orthorhombic Na₂SnSe₂ (sodium tin selenide) [Pnma], interstitial H (Hᵢ) / r²SCAN+rVV10, against HSE06's band edges / interstitial hydrogen's acceptor level above the valence-band top 0.75 eV / defect's deepest level, from the nearer band edge 0.75 eV
orthorhombic RbGeI₃ [Pna2₁], interstitial H (Hᵢ) / r²SCAN+rVV10, against HSE06's band edges / interstitial hydrogen's acceptor level above the valence-band top 0.70 eV / defect's deepest level, from the nearer band edge 0.70 eV